formula	space group	system	observed	theory	remark	result
BaGe2As2	P42mc	-	-	r2SCAN+rVV10	-	magnetization M 0.00 μB per atom
Si2O3Cl2	#150	-	-	vdW-DF-cx	-	formation energy from the elements -2.29 eV per atom
MgRu2O6	#136	-	-	HSE06	-	HSE06 band gap 1.34 eV
rhombohedral BiAlO3	#161	-	-	r2SCANh	-	formation energy from the elements -2.26 eV per atom
LaYO3 (lanthanum yttrium oxide)	#8	-	-	HSE06	-	calculated lowest direct bandgap 5.16 eV
Th2Sn	#140	-	-	r²SCAN	-	bulk modulus B 78 GPa
ZnSO4·H2O	C2/c	-	formation enthalpy -1301.5 kJ/mol for ZnSO4(H2O) (298 K)	GGA-PBE	-	formation energy from the elements -1.29 eV per atom
Na3LaSb2	#31	-	-	HSE06	-	calculated lowest direct bandgap 1.39 eV
KNa2FeF6	#225	-	-	r2SCAN+U	-	formation energy from the elements -2.71 eV per atom
PtICl	#2	-	-	r2SCAN+rVV10	-	atomic volume 27.9 Å3/atom
BaTcO3	#221	double counting: following, kelvin: 600	-	PBEsol+DMFT at 600 K, paramagnetic	-	gap in the paramagnetic DMFT spectral function 0.9 eV; largest dynamically screened local magnetic moment along a single axis in the paramagnetic phase (DMFT) 2.5 Bohr magnetons; largest equal-time local moment along one axis in DMFT 2.77 Bohr magnetons
Ca2SbSI5	C2/m	-	-	r2SCAN+rVV10	-	magnetization M 0.00 μB per atom
CaLa6Au3	#186	-	-	r²SCAN	-	mass per unit volume 7.52 g/cc; crystal binding energy relative to isolated atoms 4.14 eV per atom
Cs2AgAlF6	#166	-	-	HSE06	-	calculated lowest direct bandgap 5.51 eV
Sr2NiRuO6	I4/m	-	-	r²SCAN	-	mass per unit volume 6.05 g/cc; energy relative to competing phases 43 meV/atom; crystal binding energy relative to isolated atoms 5.17 eV per atom; density of states at the Fermi level 0.56 per eV per atom
Sc2Br3	#12	-	-	r2SCAN+rVV10	-	atomic volume 27.8 Å3/atom
Mn5GaO8	#119	-	-	r²SCAN	the magnetic order is undecided	magnetization M 0.00 μB per atom
UMoB4	#65	-	-	r²SCAN	-	spin polarization ratio at the Fermi energy (absolute value) 0.0 %
KB2F7	P212121	-	-	r²SCAN	-	calculated lowest direct bandgap 9.23 eV
InAlS3	#160	-	-	HSE06	-	calculated electronic band gap 2.52 eV
Li2SrSiO4 (lithium strontium orthosilicate)	#121	-	-	r²SCAN	-	calculated lowest direct bandgap 6.37 eV
RbNa3SiO4	#15	-	-	r²SCAN	-	atomic volume 13.9 Å3/atom
ThNiP	P213	-	-	r²SCAN	-	mass per unit volume 9.64 g/cc; crystal binding energy relative to isolated atoms 5.71 eV per atom; density of states at the Fermi level 0.568 per eV per atom
La2MgTiO6	P21/c	-	-	r²SCAN	-	Debye velocity v_D 4.30 km/s; fastest elastic wave speed in any crystal direction 7.16 km/s; minimum sound velocity over all directions 3.66 km/s; characteristic acoustic impedance of the polycrystalline material 41.1 MRayl; κ_min (Cahill, 300 K) 1.24 W/m-K